YScSi2O7 in C2 by DFT-r2SCAN -> mean net atomic charge of Y from Bader analysis 2.31 e, mean net atomic charge of Sc from Bader analysis 2.18 e, mean net atomic charge of Si from Bader analysis 3.33 e, mean net atomic charge of O from Bader analysis -1.59 e
NaAlVCl6 in P-31c, No. 163 by r2SCAN+U -> mean net atomic charge of Na from Bader analysis 0.90 e, mean net atomic charge of Al from Bader analysis 2.47 e, mean net atomic charge of V from Bader analysis 1.45 e, mean net atomic charge of Cl from Bader analysis -0.80 e
PdCuZn2 in P4/mmm by DFT-r2SCAN -> mean net atomic charge of Pd from Bader analysis -0.58 e, mean net atomic charge of Cu from Bader analysis -0.04 e, mean net atomic charge of Zn from Bader analysis 0.31 e
MgNi2Sn in P6_3/mmc, No. 194 by DFT-r2SCAN -> mean net atomic charge of Mg from Bader analysis 1.60 e, mean net atomic charge of Ni from Bader analysis -0.79 e, mean net atomic charge of Sn from Bader analysis -0.01 e
Y8Ge3AsTe3 in R-3m by r2SCAN+rVV10 -> mean net atomic charge of Y from Bader analysis 1.61 e, mean net atomic charge of Ge from Bader analysis -2.20 e, mean net atomic charge of As from Bader analysis -1.89 e, mean net atomic charge of Te from Bader analysis -1.48 e
Sc2ZnSi2 in P4/mbm, No. 127 by DFT-r2SCAN -> mean net atomic charge of Sc from Bader analysis 1.48 e, mean net atomic charge of Zn from Bader analysis -0.37 e, mean net atomic charge of Si from Bader analysis -1.30 e
SrLu2O4 in Fd-3m, No. 227 by DFT-r2SCAN -> mean net atomic charge of Sr from Bader analysis 1.59 e, mean net atomic charge of Lu from Bader analysis 2.16 e, mean net atomic charge of O from Bader analysis -1.48 e
Zr4SnC2Te in P-6m2 by DFT-r2SCAN -> mean net atomic charge of Zr from Bader analysis 1.65 e, mean net atomic charge of Sn from Bader analysis -1.01 e, mean net atomic charge of C from Bader analysis -2.22 e, mean net atomic charge of Te from Bader analysis -1.14 e
FeRhAu2 in P4mm, No. 99 by DFT-r2SCAN -> mean net atomic charge of Fe from Bader analysis 0.77 e, mean net atomic charge of Rh from Bader analysis -0.31 e, mean net atomic charge of Au from Bader analysis -0.23 e
MgInVO4 in P4_122, No. 91 by r2SCAN+U -> mean net atomic charge of Mg from Bader analysis 1.76 e, mean net atomic charge of In from Bader analysis 1.86 e, mean net atomic charge of V from Bader analysis 1.96 e, mean net atomic charge of O from Bader analysis -1.39 e
Ca3NiZn3 in C2/m by DFT-r2SCAN -> mean net atomic charge of Ca from Bader analysis 1.31 e, mean net atomic charge of Ni from Bader analysis -1.02 e, mean net atomic charge of Zn from Bader analysis -0.97 e
CaRh2Ga9 in P6/mmm, No. 191 by DFT-r2SCAN -> mean net atomic charge of Ca from Bader analysis 1.43 e, mean net atomic charge of Rh from Bader analysis -1.07 e, mean net atomic charge of Ga from Bader analysis 0.08 e
CaPt2SnSi in P4/nmm, No. 129 by DFT-r2SCAN -> mean net atomic charge of Ca from Bader analysis 1.46 e, mean net atomic charge of Pt from Bader analysis -1.49 e, mean net atomic charge of Sn from Bader analysis 0.42 e, mean net atomic charge of Si from Bader analysis 1.10 e
Fr2HfSe3 in Cmcm, No. 63 by r2SCAN+rVV10 -> mean net atomic charge of Fr from Bader analysis 0.80 e, mean net atomic charge of Hf from Bader analysis 2.02 e, mean net atomic charge of Se from Bader analysis -1.21 e
Mn2NiPd6 in Fmmm, No. 69 by DFT-r2SCAN -> mean net atomic charge of Mn from Bader analysis 0.89 e, mean net atomic charge of Ni from Bader analysis 0.15 e, mean net atomic charge of Pd from Bader analysis -0.32 e
Mo6Fe3RhN2 in P2_1, No. 4 by DFT-r2SCAN -> mean net atomic charge of Mo from Bader analysis 0.69 e, mean net atomic charge of Fe from Bader analysis -0.02 e, mean net atomic charge of Rh from Bader analysis -0.98 e, mean net atomic charge of N from Bader analysis -1.54 e
V3Mo3Fe in P2_1/m, No. 11 by DFT-r2SCAN -> mean net atomic charge of V from Bader analysis 0.58 e, mean net atomic charge of Mo from Bader analysis -0.36 e, mean net atomic charge of Fe from Bader analysis -0.67 e
CrFe3Pt12 in P4/mmm by DFT-r2SCAN -> mean net atomic charge of Cr from Bader analysis 1.17 e, mean net atomic charge of Fe from Bader analysis 1.05 e, mean net atomic charge of Pt from Bader analysis -0.36 e
Ag6ZnGa5 in C2/m, No. 12 by DFT-r2SCAN -> mean net atomic charge of Ag from Bader analysis -0.15 e, mean net atomic charge of Zn from Bader analysis 0.22 e, mean net atomic charge of Ga from Bader analysis 0.13 e
MnCr3P6Te2O24 in P1, No. 1 by r2SCAN+U -> mean net atomic charge of Mn from Bader analysis 1.61 e, mean net atomic charge of Cr from Bader analysis 2.02 e, mean net atomic charge of P from Bader analysis 3.88 e, mean net atomic charge of Te from Bader analysis 2.18 e, mean net atomic charge of O from Bader analysis -1.47 e
Ti2MoPt in P4/mmm, No. 123 by DFT-r2SCAN -> mean net atomic charge of Ti from Bader analysis 1.34 e, mean net atomic charge of Mo from Bader analysis -0.71 e, mean net atomic charge of Pt from Bader analysis -1.97 e
Pu(HF2)F3 in C2/c, No. 15 by r2SCAN+rVV10 -> mean net atomic charge of Pu from Bader analysis 2.75 e, mean net atomic charge of H from Bader analysis 0.76 e, mean net atomic charge of F from Bader analysis -0.70 e
Sb2PoSe2 in R3m, No. 160 by r2SCAN+rVV10 -> mean net atomic charge of Sb from Bader analysis 0.77 e, mean net atomic charge of Po from Bader analysis -0.10 e, mean net atomic charge of Se from Bader analysis -0.72 e
Zr3VTe8 in C2/m, No. 12 by r2SCAN+rVV10 -> mean net atomic charge of Zr from Bader analysis 1.74 e, mean net atomic charge of V from Bader analysis 1.17 e, mean net atomic charge of Te from Bader analysis -0.80 e
Cs3TlV2O8 in P-3m1, No. 164 by DFT-r2SCAN -> mean net atomic charge of Cs from Bader analysis 0.87 e, mean net atomic charge of Tl from Bader analysis 1.78 e, mean net atomic charge of V from Bader analysis 2.22 e, mean net atomic charge of O from Bader analysis -1.11 e
La3SbPO in P2_1/m, No. 11 by r2SCAN+rVV10 -> mean net atomic charge of La from Bader analysis 1.67 e, mean net atomic charge of Sb from Bader analysis -1.80 e, mean net atomic charge of P from Bader analysis -1.84 e, mean net atomic charge of O from Bader analysis -1.36 e
Ti7Co3 in P6_3mc, No. 186 by DFT-r2SCAN -> mean net atomic charge of Ti from Bader analysis 0.94 e, mean net atomic charge of Co from Bader analysis -2.20 e
Na2Mg5(PO4)4 in P-1, No. 2 by DFT-r2SCAN -> mean net atomic charge of Na from Bader analysis 0.90 e, mean net atomic charge of Mg from Bader analysis 1.78 e, mean net atomic charge of P from Bader analysis 3.89 e, mean net atomic charge of O from Bader analysis -1.64 e
CrPt12Al3 in P4/mmm by DFT-r2SCAN -> mean net atomic charge of Cr from Bader analysis 1.19 e, mean net atomic charge of Pt from Bader analysis -0.64 e, mean net atomic charge of Al from Bader analysis 2.17 e
Ir2Zn2B in Cmcm, No. 63 by DFT-r2SCAN -> mean net atomic charge of Ir from Bader analysis -0.63 e, mean net atomic charge of Zn from Bader analysis 0.50 e, mean net atomic charge of B from Bader analysis 0.25 e
TiV2Pd8 in C2/m, No. 12 by DFT-r2SCAN -> mean net atomic charge of Ti from Bader analysis 1.58 e, mean net atomic charge of V from Bader analysis 1.18 e, mean net atomic charge of Pd from Bader analysis -0.49 e
Rb3FeS3 in Cmce, No. 64 by r2SCAN+rVV10 -> mean net atomic charge of Rb from Bader analysis 0.80 e, mean net atomic charge of Fe from Bader analysis 1.17 e, mean net atomic charge of S from Bader analysis -1.19 e